Calculated properties

r²SCAN gives monoclinic Sr$_5$CrN$_5$ [#12] a cell volume per atom of 21.3 Å³ per atom.
r²SCAN predicts that La3Zn4Sn4 [Immm] has a mean atoms-in-molecules (AIM) basin volume for La of 25.1 Å³, a mean atoms-in-molecules (AIM) basin volume for Zn of 19.8 Å³ and a mean atoms-in-molecules (AIM) basin volume for Sn of 29.8 Å³.